Calculated properties

| Compound | Space group | Method | Formation energy [eV per atom] |
|---|---|---|---|
| (H3O)(HF)F | P21/c | r2SCAN+rVV10 | -1.46 |
| EuNi2 | Fd-3m | r2SCAN | -0.15 |
| RbGe2Cl5 | Cmcm | r2SCAN+rVV10 | -1.29 |
| K2ThP2 | P-3m1 | r2SCAN+rVV10 | -0.90 |